First-principles data

Formula, System, Method, Remark, "C 1s photoelectron peak shift on the binding-energy scale, taking C bonded to 3 H and one C in vapor-phase TEMAH as zero [eV]", Carbon 1s initial-state core-level shift relative to C bonded to 3 H and C in gaseous Hf(NEtMe)4 [eV], "C 1s CLS final-state contribution (ref. C bonded to 3 H and C, gaseous Hf(NEtMe)4) [eV]"
(101) face of alpha-cristobalite SiO2 carrying 4.9 hydroxyls per square nanometre as single silanols, "C atom (in C7H17HfN2O2; bonded to 3 H and C; one of 2 alike) of the adsorbed product of the step O-Hf(NEtMe)3* + HCOOH → O-Hf(NEtMe)2(O2CH)* + HNEtMe (earlier: Hf(NEtMe)4 binds at O-H and loses NEtMe as HNEtMe), adsorbed at a surface density of 0.61 × 10¹⁴ per cm²", r2SCAN ΔSCF on r2SCAN+rVV10 geometries, not checked against measurements; the product may have lower forms, -0.28, 0.34, -0.62